DFT results

Crystal, Symmetry, Case, Theory, Remark, Result, measured
InAu₂Th, -, "(110) film, about 12 Å thick", PBEsol, -, WF 4.04 eV, -
NiCo₅Cr₂S₈, I4̄m2, -, PBEsol+DMFT, -, maximum dynamically screened moment of a d shell in the paramagnetic state 0.516 μ_B; largest instantaneous d-shell moment m_inst 1.929 μ_B; effective mass enhancement 1.601, -
CuPd₂Sc₃, P4/mmm, -, r2SCAN, -, a-axis length 3.288 Å; length of lattice vector c 9.755 Å; mass density 6.476 g/cm3; average nearest-neighbor distance 2.827 Å; shortest interatomic distance 2.815 Å, -
CdSiSb2, I-42d, -, PBEsol, -, E_form 0.09 eV atom⁻¹, -
Mg3Bi2, R-3c, -, HSE06, doubtful: it includes the strain energy of another functional's geometry, E_form -0.28 eV atom⁻¹, Mg3Bi2 (P-3m1): formation enthalpy -126.8 kJ/mol
Ni₂Pd₃, C2/c, "neutral antisite Ni on the Pd sublattice (next to 6 Ni and 6 Pd), 30-atom cell", PBEsol, -, average nearest-neighbor outward relaxation at the defect site -0.044 Å; greatest distance moved by any host atom 0.066 Å, -
Sr4Ca6PdIr3, P1, -, HSE06, -, computed VBM–CBM gap 0.00 eV, -
Al₂CoY, -, "(001) film, about 14 Å thick", HSE06, -, WF 3.98 eV, -